| crystal | symmetry | system | functional | remark | result |
|---|---|---|---|---|---|
| gas-phase dissociative electron attachment e⁻ + B(vinyl)Cl2 → BCl2⁻ + C2H3 | - | - | PBE0-D3(BJ)//ωB97X-D3(BJ) | not checked against measurements | thermochemical threshold energy at 0 K 3.69 eV |
| gas-phase fragmentation of Cu(N₂) into atomic copper and N₂ | - | - | ωB97M-V//ωB97X-D3(BJ) | not checked against measurements | bond dissociation energy at 0 K 0.00 eV |
| tantalum nitride | P6̄m2 | silicon atoms randomly occupying tantalum lattice sites, concentration 24% on the tantalum sublattice, 11.8 per 100 sites overall | LDA on PBEsol geometries | many defects may have changed form on relaxing | density of states at the Fermi level 0.19 states/(eV atom) |
| Si₄₀C₄₄H₆₀ model of a-SiC:H at 42 at% H | - | one CH4 molecule | transition-state theory on rev-vdW-DF2 on r2SCAN+rVV10 geometries | not checked against measurements; the glass is a bond-switching model; uncertain by an order of magnitude or more; a real film may be far more permeable; in some cells a lower path may be missing | log10 of the permeability in mol/(m s Pa) (dilute gas, 25 °C, median over 5 cells) -60.3; log10 of the permeability in mol/(m s Pa) (dilute gas, 200 °C, median over 5 cells) -43.7; log10 of the permeability in mol/(m s Pa) (dilute gas, 400 °C, median over 5 cells) -35.3 |
| wurtzite AlN with Mg on 16.7% of the cation sites and Ta on 8.33% of the cation sites | - | stress-free, one quasi-random Al36Mg8Ta4N48 cell, single domain | DFT-PBEsol | the same calculation in r2SCAN+rVV10 missed its lab check | piezoelectric constant d33 10.7 pm/V; piezoelectric constant d31 -4.0 pm/V; piezoelectric constant d15 -3.2 pm/V; piezoelectric constant d33,f of a clamped film (along c) 7.31 pm/V |
| wurtzite AlN with 25% Ca and 25% Ti on the cation sublattice | - | single-domain, fully relaxed Al₂₄Ca₁₂Ti₁₂N₄₈ supercell, one special quasi-random structure | DFT-r2SCAN | not checked against measurements | piezoelectric constant e33 1.73 C/m²; piezoelectric constant e31 -0.52 C/m²; piezoelectric constant e15 -0.26 C/m²; piezoelectric constant e31,f of a clamped film -1.51 C/m² |
| reaction [VO₂(H₂O)₄]⁺ + H₃PO₄ ⇌ [VO₂(H₃PO₄)(H₂O)₃]⁺ + H₂O in aqueous solution | - | ligand, in any protonation state: phosphate | DLPNO-CCSD(T)/CBS//B3LYP-D4 plus ωB97M-V/SMD solvation with no outer waters | not checked against measurements, and ωB97M-V/SMD's mean absolute error on binding constants is 8.1 log units | log10 of the equilibrium constant at 25 °C -0.4 |
| the gas-phase dissociation C2F5Br → CF2Br + CF3 | - | parent molecule: bromopentafluoroethane | B2GP-PLYP-D3(BJ)//ωB97X-D3(BJ) | not checked against measurements | bond dissociation energy at 0 K 3.79 eV |